Computed values

1. Au2NiF8 [C2]: r2SCAN+U+rVV10 monolayer electron affinity 5.92 eV, layer thickness z_max − z_min from atomic coordinates 2.82 angstrom, layer-to-layer distance in the crystal 5.10 angstrom, shortest interatomic distance between layers 2.63 angstrom